First-principles data

Calculations on single Ni atom on free-standing monolayer 1H-WSe2 with one Se of the top layer substituted by O with r2SCAN+rVV10 (remark: not checked against measurements) yield a through-sheet diffusion barrier from above, starting at the landing site of 1.96 eV and a through-sheet diffusion barrier from below, starting at the landing site of 2.32 eV.
Calculations on Y adatom on free-standing 1L 1H-MoS2 with a V_Mo + 3V_S defect complex of adjacent sites, cut from the upper face with r2SCAN+rVV10 (remark: not checked against measurements; assumes that the spin changes freely; leaving the opening costs more) yield a through-sheet diffusion barrier from above, starting at the landing site of 0.69 eV and a through-sheet diffusion barrier from below, starting at the landing site of 0.52 eV.